Calculated properties

tungsten solute at the Σ3[11̄0](112) symmetrical tilt grain boundary in body-centered cubic molybdenum, area per solute atom of 0.73 nm²
functional: r2SCAN meta-GGA
remark: only its sign was checked against measurements
Rice-Wang change in work of separation per solute atom, solute left in its as-cleaved position (negative if embrittling): 0.34 eV
ΔW_sep per unit area, no solute redistribution after cleavage: 0.07 J/m²

Ti at the Σ27(115)[11̄0] STGB in fcc Cu, area per solute atom of 1.00 nm²
functional: RPBE
remark: only its sign in r2SCAN was checked against measurements
Δ(2γ_int) per solute atom in the Rice-Wang model, solute at its most stable site on either fracture surface (negative = embrittling): 0.15 eV

Ti at the Cu(111)/β-Si₃N₄(0001) coincidence interface, 1 solute per 0.50 nm², 9:1 surface unit cell match, twist angle 0°, Si₃N₄ strain -0.3% and -0.3%
functional: r2SCAN meta-GGA
remark: this method missed its lab check; an idealized interface, with no sites tried inside the Si3N4; the conductor would break within itself first; the fracture surfaces are metastable; includes a transfer of charge that parted faces wouldn't have
Rice-Wang change in cleavage work per impurity atom (negative when embrittling), impurity left on the Si₃N₄ side of the cleaved interface: -0.79 eV
areal change in work of separation caused by the solute (negative if embrittling), solute on the Si₃N₄ fracture surface: -0.25 J/m²

Pd at the Cu(111)/TiN(111) coincidence interface with Ti-terminated TiN, 1 solute per 0.66 nm², 4:3 surface unit cell match, twist angle 30°, TiN strain -2.4% and -2.4%
functional: r2SCAN meta-GGA
remark: this method missed its lab check; an idealized interface, with no sites tried inside the TiN; the conductor would break within itself first
ΔW_sep per solute atom (Rice-Wang), solute on the Cu fracture surface, negative for embrittlement: 0.07 eV
change in work of separation per unit area (solute on the Cu fracture surface): 0.02 J/m²

tungsten at the Σ13 (314̄0)[0001] symmetric tilt boundary of hexagonal close-packed Ru, area per solute atom of 0.83 nm²
functional: r2SCAN meta-GGA
remark: only its sign was checked against measurements; the host has moments that may be an artifact
Rice-Wang change in work of separation per solute atom, solute left in its as-cleaved position (negative if embrittling): 0.55 eV
ΔW_sep per unit area, no solute redistribution after cleavage: 0.11 J/m²

Ru at the coincidence interface of Cu(111) with bcc Ta(110), one solute atom per 0.78 nm², matched at 14:10 surface cells, rotated by 10.2°, Ta strained by 3.1% and -2.7%
functional: RPBE
remark: the same calculation in r2SCAN missed its lab check; an idealized interface, with no sites tried inside the Ta; the conductor would break within itself first
ΔW_sep per solute atom (Rice-Wang), solute on the Ta fracture surface, negative for embrittlement: -0.14 eV

interstitial C at the coincidence interface of Si-terminated CoSi2(111) with β-Si3N4(0001), 1 solute per 0.49 nm², 4:1 surface unit cell match, twist angle 0°, Si₃N₄ strain -1.2% and -1.2%
functional: r2SCAN meta-GGA
remark: this method missed its lab check; an idealized interface, with no sites tried inside the Si3N4; the fracture surfaces are metastable; includes a transfer of charge that parted faces wouldn't have
Rice-Wang change in cleavage work per impurity atom (negative when embrittling), impurity left on the Si₃N₄ side of the cleaved interface: -0.41 eV
areal change in work of separation caused by the solute (negative if embrittling), solute on the Si₃N₄ fracture surface: -0.13 J/m²

substitutional As on Si sites at the Σ11 (113)[11̄0] symmetric tilt grain boundary of fluorite-type NiSi₂, area per solute atom of 0.72 nm²
functional: RPBE
remark: not checked against measurements
Δ(2γ_int) per solute atom in the Rice-Wang model, solute at its most stable site on either fracture surface (negative = embrittling): -0.86 eV

Ti_Al substitutional defect at the Σ5 (310)[001] symmetric tilt GB in CuAl₂ (θ), area per solute atom of 0.91 nm²
functional: RPBE
remark: not checked against measurements
Rice-Wang change in work of separation per solute atom, solute left in its as-cleaved position (negative if embrittling): 0.47 eV

Zn-for-Ti substitution at the (011) twin interface in TiSi₂ with the C54 structure, 1 solute atom per 1.13 nm², axes chosen with a < b < c
functional: GGA-PBEsol
remark: not checked against measurements; the fracture surfaces are metastable
Δ(2γ_int) per solute atom in the Rice-Wang model, solute at its most stable site on either fracture surface (negative = embrittling): -2.04 eV

As substituting for Si at the coincidence interface of tetragonal MoSi2(110) with Si-terminated 3C-SiC(111), 1 solute per 0.71 nm², 4:9 surface unit cell match, twist angle 0.1°, SiC strain -2% and -2.3%
functional: r2SCAN meta-GGA
remark: this method missed its lab check; an idealized interface, with no sites tried inside the SiC
Rice-Wang change in cleavage work per impurity atom (negative when embrittling), impurity left on the MoSi₂ side of the cleaved interface: -0.06 eV
areal change in work of separation caused by the solute (negative if embrittling), solute on the MoSi₂ fracture surface: -0.01 J/m²

Ti substitutional for Si at the C11b WSi₂ (211) twin boundary, area per solute atom of 0.85 nm²
functional: r2SCAN meta-GGA
remark: not checked against measurements
Rice-Wang change in work of separation per solute atom, solute left in its as-cleaved position (negative if embrittling): 1.49 eV
ΔW_sep per unit area, no solute redistribution after cleavage: 0.28 J/m²
segregation energy at the free surface without solute redistribution after cleavage, zero at a substitutional site in bulk WSi₂ (negative = segregates): -0.96 eV